Q: What does PBEsol give for Na2BrI (space group P4/mmm)?
A: The bulk modulus is 20 GPa.

Task: estimate the HSE06 result for RhIn2 (space group Fm-3m).
Answer: bulk modulus 105 GPa

Q: What does GFN1-xTB (tight binding) give for Al4NP2As (space group Pm)?
A: The bulk modulus is 71 GPa.

Q: What does r2SCAN+D3(BJ) give for He (space group P63/mmc) (at 1.5 GPa)?
A: The bulk modulus is 7 GPa.

Task: estimate the r2SCAN result for TbPdAl5 (space group P4/mmm).
Answer: bulk modulus 96 GPa

Q: What does PET-OMat-S (machine-learned potential) give for W2TiVO8 (space group Cmmm) (remark: not the ground state; doubtful: it relaxed to a cell whose proportions differ from the given one's by over 8%)?
A: The bulk modulus is 196 GPa.

Q: What does SevenNet-l3i5 (machine-learned potential) give for Be2HgSSe2 (space group Cmc21)?
A: The bulk modulus is 67 GPa.

Q: What does PET-OMat-S (machine-learned potential) give for Ru6Zn5P (space group Immm)?
A: The bulk modulus is 170 GPa.

Q: What does PBEsol give for Y6MoO12 (space group R-3)?
A: The bulk modulus is 154 GPa.

Task: estimate the HSE06 result for HfRu4Zn2Ge (space group P4/mmm).
Answer: bulk modulus 216 GPa

Task: estimate the PET-OMat-S (machine-learned potential) result for Fe2Pd8Ga (space group C2/m).
Answer: bulk modulus 45 GPa

Task: estimate the MACE-MPA-0 (machine-learned potential) result for Fe2Au5Si (space group Pbam) (at the lattice parameters of Fe2Rh5Si).
Answer: bulk modulus 284 GPa

Q: What does Stillinger-Weber (force field) give for Cd3HgZn4Te8 (space group R3m)?
A: The bulk modulus is 48 GPa.

Q: What does PBEsol give for VNi7 (space group Fm-3m)?
A: The bulk modulus is 235 GPa.

Q: What does r2SCAN give for ZnGeO3 (space group R32) (on the lattice of NiGeO3)?
A: The bulk modulus is 241 GPa.

Task: estimate the rVV10 result for C14H4F6N4 (space group P-1).
Answer: bulk modulus 15 GPa